Al2O3 on GaN(0001), Al atom (bonded to 4 O at 1.66 to 1.92 Å; 2.3 Å from the defect's centre; 4.2 Å into the amorphous Al2O3 from the interface at the N face (000-1) of GaN) at interstitial H (charge +1; 2.1 Å into the amorphous Al2O3 from the interface at the N face (000-1) of GaN) in a stack by PBEsol ΔSCF on HSE06 geometries (remark: atoms' shifts narrowly missed their lab check; one small model of the interface; the glass has partly ordered; includes a wider rearrangement of the stack; the frozen core made Al's shifts 12% off in test molecules) → Al 2p chemical shift from the average binding energy in the bulk-like region of the amorphous Al2O3 in the absence of the defect 0.27 eV, Al 2p initial-state shift with respect to the average binding energy in the interior of the amorphous Al2O3 without the defect 0.22 eV, final-state contribution to the Al 2p core-level shift relative to the mean line inside defect-free amorphous Al2O3 0.05 eV
monoclinic zirconium(IV) oxide, complex of Al replacing Zr and Cl replacing O, charge 0, on the O site with 3 Zr at 2.05 to 2.16 Å, atom: Al with 5 O at 1.81 to 2.03 Å and 1 Cl at 2.30 Å, part of the defect by HSE06 ΔSCF on r²SCAN geometries (remark: such values missed their lab check, which had only other elements) → Al 2p core-level shift with respect to Al_Zr in the -1 charge state -0.04 eV
Al2O3 on the cation-terminated In0.5Ga0.5As(001) surface, Al atom (bonded to 4 O at 1.69 to 1.97 Å; 2.8 Å from the defect's centre; 3.4 Å into the amorphous Al2O3 from the interface) at an O vacancy (charge +2; 0.8 Å into the amorphous Al2O3 from the interface) in a stack by PBEsol ΔSCF on HSE06 geometries (remark: atoms' shifts narrowly missed their lab check; one small model of the interface; the alloy is an ordered stand-in; atoms move off their sites; the frozen core made Al's shifts 12% off in test molecules) → ΔEB(Al 2p) relative to the same atom in the defect-free system 0.91 eV, initial-state component of the Al 2p CLS vs. the same atom in the defect-free cell 0.69 eV, final-state relaxation contribution to the Al 2p BE shift vs. the same atom with no defect 0.22 eV
hexagonal germanium(IV) oxide, complex of Al replacing Ge and Si replacing Ge, charge -1, atom: Al with 4 O at 1.74 to 1.75 Å, part of the defect by HSE06 ΔSCF on r²SCAN geometries (remark: such values missed their lab check, which had only other elements) → Al 2p core-level shift with respect to Al_Ge in the -1 charge state 0.04 eV
metal-insulator-metal stack (amorphous HfO2, Ti3AlC(001) electrodes), Al atom (bonded to 1 H at 1.78 Å, 1 O at 1.97 Å and 4 Ti at 2.74 to 2.88 Å; bonded to the added H; in the electrode's outer plane) at interstitial H (0.9 Å outside the electrode's outer plane) in a stack by LAK ΔSCF on r²SCAN geometries (remark: atoms' shifts narrowly missed their lab check; one small model of the interface; the stack's own moments are left out; the frozen core made Al's shifts 12% off in test molecules) → Al 2p binding energy shift with respect to the average peak position within the electrode without the defect 0.64 eV
h-boron nitride (P6_3/mmc), complex of Al replacing B and O replacing N, at the measured lattice, charge +1, atom: Al with 3 N at 1.74 to 2.01 Å and 1 O at 1.79 Å, part of the defect by PBEsol ΔSCF on r²SCAN geometries (remark: such values missed their lab check, which had only other elements) → Al 2p core-level shift with respect to Al_B in the 0 charge state 2.01 eV
α-aluminum(III) oxide (R-3c), Fe in an interstitial position, charge +2, atom: Al with 6 O at 1.83 to 1.98 Å and 1 Fe at 2.22 Å, 2.2 Å from the defect by r²SCAN ΔSCF (remark: such values missed their lab check, which had only other elements; the ground state's spin is unsure) → EB(Al 2p) − EB(Al 2p, perfect crystal) 0.83 eV, initial-state contribution to the Al 2p core-level shift relative to the perfect crystal 1.01 eV, screening contribution to the Al 2p binding-energy shift with respect to the pristine crystal -0.18 eV
non-crystalline ZrO2 layer over a non-crystalline Al2O3 underlayer, Al atom (bonded to 4 O at 1.77 to 1.87 Å and 1 Al at 2.80 Å; 1.9 Å from the defect's centre; 3.8 Å into the amorphous Al2O3 from the interface) at an O vacancy (charge 0; 4.2 Å into the amorphous Al2O3 from the interface) in a stack by HSE06 ΔSCF (remark: atoms' shifts narrowly missed their lab check; one small model of the interface; the frozen core made Al's shifts 12% off in test molecules) → Al 2p chemical shift from the average binding energy in the bulk-like region of the amorphous Al2O3 in the absence of the defect -0.52 eV
cubic aluminium arsenide, complex of C replacing As and an As-site vacancy, charge 0, atom: Al with 1 C at 1.95 Å and 2 As at 2.46 Å, 1.9 Å from the defect by PBEsol ΔSCF on r²SCAN geometries (remark: such values missed their lab check, which had only other elements; one k-point can split like atoms by about 0.3 eV) → EB(Al 2p) − EB(Al 2p, perfect crystal) 0.45 eV
non-crystalline Al2O3 layer over a non-crystalline InGaZn4O7 underlayer, Al atom (bonded to 3 O at 1.76 to 1.78 Å and 1 N at 1.89 Å; bonded to the added N; 5.2 Å into the amorphous Al2O3 from the interface) at an O vacancy with added N (charge +1; 5.3 Å into the amorphous Al2O3 from the interface) in a stack by HSE06 ΔSCF (remark: atoms' shifts narrowly missed their lab check; one small model of the interface; the frozen core made Al's shifts 12% off in test molecules) → ΔEB(Al 2p) relative to the same atom in the defect-free system 0.11 eV
non-crystalline Al2O3 layer over a non-crystalline InGa3Zn2O8 underlayer, added Al atom (bonded to 4 O at 1.77 to 1.85 Å; 2.1 Å into the amorphous InGa3Zn2O8 from the interface) at Al on Ga's site (charge 0; 2.1 Å into the amorphous InGa3Zn2O8 from the interface) in a stack by r²SCAN ΔSCF on HSE06 geometries (remark: atoms' shifts narrowly missed their lab check; one small model of the interface; the frozen core made Al's shifts 12% off in test molecules; includes this model's interface dipole) → Al 2p chemical shift from the average binding energy in the bulk-like region of the amorphous Al2O3 in the absence of the defect 0.19 eV
non-crystalline Al2O3 layer over a non-crystalline SiO2 underlayer, Al atom (bonded to 3 O at 1.79 to 1.89 Å and 1 Al at 2.73 Å; 1.5 Å from the defect's centre; 2.1 Å into the amorphous Al2O3 from the interface) at an O vacancy (charge 0; 2.6 Å into the amorphous Al2O3 from the interface) in a stack by PBEsol ΔSCF on HSE06 geometries (remark: atoms' shifts narrowly missed their lab check; one small model of the interface; the frozen core made Al's shifts 12% off in test molecules) → Al 2p chemical shift from the average binding energy in the bulk-like region of the amorphous Al2O3 in the absence of the defect -0.81 eV, Al 2p initial-state shift with respect to the average binding energy in the interior of the amorphous Al2O3 without the defect -0.29 eV, final-state contribution to the Al 2p core-level shift relative to the mean line inside defect-free amorphous Al2O3 -0.52 eV